Computed values

When PrKSiSe4 (P21) (300 K) is calculated with r2SCAN+rVV10, the frequency at 50% cumulative lattice thermal conductivity is 27 cm⁻¹ and the frequency at 90% cumulative lattice thermal conductivity is 127 cm⁻¹.
We ran r2SCAN+rVV10 on CuCsS (Cmcm) (300 K) and found that its frequency at 50% cumulative lattice thermal conductivity is 29 cm⁻¹ and its frequency at 90% cumulative lattice thermal conductivity is 263 cm⁻¹.
When TiCu2Rb2S4 (P42/mcm) (600 K) is calculated with DFT-r2SCAN, the frequency at 50% cumulative lattice thermal conductivity is 43 cm⁻¹ and the frequency at 90% cumulative lattice thermal conductivity is 120 cm⁻¹.
We ran DFT-r2SCAN on CuMgSe2O6 (C2/m) (300 K) and found that its frequency at 50% cumulative lattice thermal conductivity is 61 cm⁻¹ and its frequency at 90% cumulative lattice thermal conductivity is 194 cm⁻¹.
We ran DFT-r2SCAN on ZnBa3Sb2O9 (P63/mmc) (300 K) and found that its frequency at 50% cumulative lattice thermal conductivity is 71 cm⁻¹ and its frequency at 90% cumulative lattice thermal conductivity is 353 cm⁻¹.
When VN (I41md) (600 K) is calculated with DFT-r2SCAN, the frequency at 50% cumulative lattice thermal conductivity is 238 cm⁻¹ and the frequency at 90% cumulative lattice thermal conductivity is 404 cm⁻¹.
We ran DFT-r2SCAN on W2InAgO8 (C2/c) (300 K) and found that its frequency at 50% cumulative lattice thermal conductivity is 50 cm⁻¹ and its frequency at 90% cumulative lattice thermal conductivity is 237 cm⁻¹.
We ran DFT-r2SCAN on NdLiP4N8 (Pnma) (600 K) and found that its frequency at 50% cumulative lattice thermal conductivity is 73 cm⁻¹ and its frequency at 90% cumulative lattice thermal conductivity is 345 cm⁻¹.